First-principles data

HSE06 hybrid DFT run on CdHgSeTe (space group P3m1), neutral antisite Hg on the Te sublattice (next to 3 Cd and 1 Hg), relative to the pure elements, supercell of 32 atoms (remark: doubtful: it includes the strain energy of another functional's geometry) finished: defect formation enthalpy ΔH_f = 2.4 eV
DFT (PBEsol) run on CsFeS2O8 (space group P-3), neutral missing S atom, relative to the pure elements, supercell of 36 atoms (remark: not the ground state) finished: defect formation enthalpy ΔH_f = 8.1 eV